- rhombohedral CdNiC$_2$O$_6$ [R-3, #148], +2% (0001) biaxial strain: hybrid DFT (HSE06) max. atomic spin moment m$_s$ 1.785 μ_B, ΔE vs. the undeformed cell 6.059 meV atom⁻¹, average in-plane normal stress (+ tensile, − compressive) 4.686 GPa
- hexagonal PtAg$_5$ [P-6m2, #187]: PET-OMat-S (machine-learned potential) min. optical phonon freq. at Γ (imag. as negative) 31.00 cm⁻¹